Computed values

| crystal | space group | functional | shear modulus μ [GPa] | Young modulus [GPa] |
|---|---|---|---|---|
| gadolinium yttrium oxide Gd₃YO₆ | R-3 | r²SCAN+rVV10 | 58 | 155 |
| Zr₅Sn₃ intermetallic | P6₃/mcm | DFT (LDA) | 61 | 157 |
| zirconium aluminum nitride Zr₃AlN | Pm-3m | r²SCAN+rVV10 | 19.4 | 55.8 |
| RbBiSe2 | R-3m | r²SCAN+rVV10 | 22 | 54 |
| Ti8CN4 | P-4m2 | DFT-r2SCAN | 111 | 285 |
| lithium orthotitanate (Li₄TiO₄) | Cmcm | DFT-r2SCAN | 46 | 117 |
| Lu₃Tl intermetallic | P6₃/mmc | DFT-r2SCAN | 33 | 84 |
| LiEu₂Hg intermetallic | P4/mmm | r²SCAN+rVV10 | 16 | 40 |